Computed values

formula & symmetry & functional & formation energy [eV per atom] & measured \\
\hline
LiAuF4 & I4/mcm & r2SCAN+rVV10 & -1.88 & - \\
AcRhBi & F$\bar{4}$3m & r2SCAN+rVV10 & -0.70 & - \\
Li2O2 & Immm & r²SCAN & -1.49 & Li2O2 (P63/mmc): formation enthalpy = -634.3 kJ/mol (298 K) \\
GaAl & P4/mmm & r²SCAN & 0.10 & - \\